r2SCAN+rVV10 predicts that a (21-32) slab of RuMo5 (P-3m1) has a work function Φ of 4.32 eV.
r²SCAN gives a (101) slab of NbSrO3 (Pnma) a work function Φ of 2.76 eV.
r²SCAN predicts that a (10-13) slab of BeTaB (P63/mmc) has a work function Φ of 4.37 eV.
r²SCAN predicts that a (100) slab of RhW (P4/mmm) has a work function Φ of 4.21 eV.